{"formula": "Al-terminated θ-CuAl2(110) / 7 atomic planes of N-terminated rock-salt TiN(111) / Al-terminated θ-CuAl2(110) junction", "case": "stacking sequence from the bottom, 7:19:7 surface-cell match, coherency strain at most 1.8%, relative azimuthal rotation of close-packed rows between neighbours 10° then 10°", "xc": "RPBE", "remark": "the same calculation in r2SCAN missed its lab check; an idealized interface; a layer is distorted or partly rebuilt; a lower structure may exist", "Wa, TiN/overlying CuAl2 interface [J m-2]": 1.94}
{"formula": "Ta-terminated rock-salt TaN(111) / C54 TiSi2(001) junction", "case": "written from lowest layer to highest, supercell of 7:3 surface cells, strained by no more than 0.3%, each crystal's close-packed rows at 18° to those just beneath, a-axis shortest, c-axis longest", "xc": "r2SCAN", "remark": "this method missed its lab check; an idealized interface", "work of adhesion between TaN (bottom) and TiSi2 (top) [J m-2]": 4.39}
{"formula": "coincidence interface of NiAl(110) with Al-terminated α-Al2O3(0001)", "case": "8:5 surface unit cells, twist angle 0°, in-plane strain in Al2O3 of -1.8% and -3.7%", "xc": "r2SCAN+rVV10", "remark": "the same calculation in r2SCAN missed its lab check; an idealized interface; the partner is strained, as a thick film wouldn't be; a lower structure may exist; the conductor's atoms have changed the termination", "adhesion work [J m-2]": 2.37}
{"formula": "bcc-Mo(110)/B1-TiN(001)/bcc-Mo(110) trilayer with 2 atomic layers of TiN", "case": "stacking sequence from the bottom, 7:5:7 surface-cell match, coherency strain at most 2.6%, relative azimuthal rotation of close-packed rows between neighbours 9° then 9°", "xc": "RPBE", "remark": "the same calculation in r2SCAN missed its lab check; an idealized interface", "adhesion energy between the TiN and the upper Mo [J m-2]": 2.11}